DFT results

Sb on the Sn site in trigonal VSnS2Se2 (No. 164) (1/4 substitution) was studied in r2SCAN+D3(BJ), where its D(E) averaged from about 0.4 eV below to about 0.4 eV above E_F equals 0.399 states/eV per atom, its spin polarization near the Fermi level equals 66.50 %, its total magnetization of the cell equals 4.432 μB and its largest local magnetic moment (spin contribution) equals 1.425 μB. Within HSE, rhombohedral PdCu (No. 166) is found to have a D(E) averaged from about 0.4 eV below to about 0.4 eV above E_F of 0.304 states/eV per atom. Within r²SCAN, the neutral O vacancy (3-fold site) in hexagonal Ca5Bi3O12 (No. 189) (40-atom host supercell) is found to have a D(E) averaged from about 0.4 eV below to about 0.4 eV above E_F of 0.107 states/eV per atom. Li on the Zn site in tetragonal Ir3CuZn4 (No. 139) (6.25% Li-doped) was studied in HSE12, where its D(E) averaged from about 0.4 eV below to about 0.4 eV above E_F equals 0.260 states/eV per atom. MgTi5N6 (C2/m) was studied in r²SCAN, where its D(E) averaged from about 0.4 eV below to about 0.4 eV above E_F equals 0.319 states/eV per atom. The neutral Sr vacancy in trigonal Ba3Sr3AgZn2 (No. 157) (27-atom host supercell) was studied in HSE, where its D(E) averaged from about 0.4 eV below to about 0.4 eV above E_F equals 1.005 states/eV per atom. Within r²SCAN, Y8SbAs3Te4 (R-3m) is found to have a D(E) averaged from about 0.4 eV below to about 0.4 eV above E_F of 0.363 states/eV per atom. Within r2SCAN+SOC, the neutral Sr vacancy in hexagonal SrPdIn (No. 187) (36-atom host supercell) is found to have a D(E) averaged from about 0.4 eV below to about 0.4 eV above E_F of 0.589 states/eV per atom. Within r²SCAN, a neutral O interstitial in Ta4Nb4CN3 (P3m1) (48-atom cell) is found to have a D(E) averaged from about 0.4 eV below to about 0.4 eV above E_F of 0.402 states/eV per atom. Sb on the Ge site in FeB-type ZrGe (1/16 substitution) was studied in HSE, where its D(E) averaged from about 0.4 eV below to about 0.4 eV above E_F equals 0.252 states/eV per atom. Within EV93, a neutral La vacancy in La2AgCu3As4 (P-4m2) (30-atom cell) is found to have a D(E) averaged from about 0.4 eV below to about 0.4 eV above E_F of 0.289 states/eV per atom. Within r²SCAN, monoclinic TaSnPt2Se8 (No. 6) is found to have a D(E) averaged from about 0.4 eV below to about 0.4 eV above E_F of 0.235 states/eV per atom.